Computed values

zinc blende GaAs (F$\bar{4}$3m, no. 216), O$_\text{As}$–Zn$_\text{Ga}$, charge 0, atom: O with 3 Ga at 2.02 Å, part of the defect; PBEsol ΔSCF on r2SCAN geometries (remark: such values missed their lab check; one k-point can split like atoms by about 0.3 eV; less sure, as charge may have moved towards the hole); core-level O 1s binding-energy shift (relative to O on As's site at charge +1): -0.17 eV